subsurface interstitial C under the Ru/Si-terminated CsCl-type RuSi(110) surface, 1.4 C/nm², most stable site at a depth of 2.15–4.3 Å / rev-vdW-DF2 / height of C above the clean surface's top atoms -3.12 Å / distance from C to the nearest Si 1.83 Å / distance from C to the nearest Ru 2.11 Å / Bader charge of C -1.77 e
diamond cubic Si (space group Fd-3m), interstitial Fe next to interstitial H, charge +2, spin 3/2, about Cs symmetry, nucleus: Si with 4 Si at 2.35 to 2.41 Å and 1 Fe at 2.77 Å, 2.77 Å from the atom with the most spin, mean of 2 alike / DD-PBE0 on HSE06 geometries / net spin on the atom (in its Voronoi cell) -0.002 electrons
Zn(C$_2$H$_5$)$_2$ adsorbed on Mo(110) with an Zn precoverage of 14.3 nm⁻², cell cross-section 1.12 nm^2 / r²SCAN+rVV10//rev-vdW-DF2 (remark: the same calculation in rev-vdW-DF2 missed its lab check on clean surfaces; an adsorbed state may be short-lived; it may split as it lands) / change in adsorption energy from the clean surface (positive if weaker) 1.04 eV
clean Ru(0001) surface versus an a-SiO$_2$ surface with 4.1 OH groups per nm², initial uptake of tricarbonyl(trimethylenemethane)ruthenium after the inhibitor C6H6 (100 Pa; a full layer wherever it stays), 10 Pa precursor partial pressure / transition-state theory on rev-vdW-DF2//r²SCAN+rVV10 (no better than guessing on published processes) (remark: this method missed its lab check on sticking probabilities; first steps on ideal surfaces, not a film's selectivity; one patch of a glass that a learned potential made; the reference surface relaxed to a lower form; the slab has a lower form; this approach missed its lab check on selectivity; uptake on Ru(0001) is rough) / log10 of the uptake rate on Ru(0001) over that on SiO2 (150 °C) -7.3
amorphous Si3N4 with 4.3 NH2 and 4.3 NH per nm², C atom (bonded to 3 H and N; one of 2 alike) of intact adsorbed HNMe2, coverage 0.86 per nm² / PBEsol ΔSCF on r²SCAN+rVV10 geometries (remark: its lab check passed, but had no case like this; one small patch, and a learned potential made the glass; the surface is metastable, as it has a lower form) / core-level C 1s binding energy (from the vacuum level of the adsorbate-free surface, calibrated to one measured line) 289.99 eV
BN (space group P6$_3$/mmc, No. 194), cleavage along the (10-10) plane, layered hexagonal, atomic plane spacing d = 1.44 Å at the cleavage plane, both surfaces BN-terminated / r²SCAN+rVV10 / rigid separation energy (at a rigid opening of 0.15 Å) 0.570 J/m² / rigid separation energy (at a rigid opening of 0.3 Å) 1.791 J/m² / rigid separation energy (at a rigid opening of 0.45 Å) 3.222 J/m² / rigid separation energy (at a rigid opening of 0.6 Å) 4.654 J/m² / rigid separation energy (at a rigid opening of 0.8 Å) 6.410 J/m² / rigid separation energy (at a rigid opening of 1.05 Å) 8.260 J/m²
porous organosilicate glass (SiCOH) with two methyl groups to three Si (modelled as Si27C18O45H54), one Kr atom, at one cell's lowest site, centred 2.85 Å from the nearest atom of the undisturbed glass, closest contact Kr to H 3.07 Å, at rest / r²SCAN+rVV10 (remark: the glass is a bond-switching model) / Bader charge of Kr 0.01 e / largest displacement of an atom of the glass 0.29 Å / strain energy of the glass 0.00 eV
electron-induced loss of a singly charged fluorine cation from gas-phase MoHF leaving neutral MoH and 2 free electrons / PBE0-D3(BJ)//ωB97X-D3(BJ) (remark: not checked against measurements) / thermochemical threshold energy at 0 K 22.32 eV
[Fe(CN)$_3$(H$_2$O)$_3$]⁻(aq), octahedral, quintet, ligand bound by 3 C; ligand, in any protonation state: cyanide / B3LYP-D4/C-PCM with no outer waters (remark: a species may have a lower form) / O-H bond length of the most positive H 0.971 Å / zero-point energy 244.1 kJ/mol / coordination number of Fe 6
GaN, Ti in an interstitial position, charge +3, spin 1/2, about Cs symmetry, nucleus: Ga with 4 N at 1.94 to 2.00 Å, 3.64 Å from the atom with the most spin, mean of 2 alike / PBEsol on HSE06 geometries (remark: the isotropic part lacks core polarization) / isotropic ⁶⁹Ga hyperfine coupling a 21.3 MHz / axial ⁶⁹Ga hyperfine coupling b (A∥ = a + 2b) 1.06 MHz
bixbyite In2O3 (space group Ia-3), Ca on In's site, on the 24d site with 6 O neighbours at a mean 2.19 Å / r²SCAN with HSE06 band edges (remark: a further charge may be stable; this method missed its lab check) / only stable charge -1 e
SiHCl$_3$ adsorbed on the O-precovered (12.1 nm⁻²), Si-terminated (112) surface of tetragonal MoSi$_2$, cell cross-section 1.24 nm^2 / r²SCAN+rVV10//rev-vdW-DF2 (remark: the same calculation in rev-vdW-DF2 missed its lab check on clean surfaces; the surface itself rearranges; the layer has a lower arrangement that the search missed; may include a further rebuilding of the surface; it binds differently on the clean surface) / change in adsorption energy from the clean surface (positive if weaker) -0.15 eV